DFT results

| compound | space group | theory | calculated energy band gap [eV] |
|---|---|---|---|
| ScBiV2O8 | #119 | r2SCANh | 3.23 |
| Al5P3AsSb | #160 | r2SCAN+SOC | 0.20 |
| BiMoN3 | #63 | hybrid DFT (HSE06) | 0.98 |
| BaYCa2Pt | P4/mmm | r2SCAN-L | 0.00 |